Computed values

HISS gives a V_O–2H complex near the a-Al2O3/β-Ga2O3(-201) interface (3.1 Å into the amorphous Al2O3 from interface 1) (remark: one site in one model; one charge is only metastable; the passivant doesn't stay bonded at the defect; its depth differs with its charge; the same calculation in HSE06 missed its lab check) a Fermi-level position of the +4/+3 charge-state crossover above the β-Ga2O3 VBM of 5.75 eV.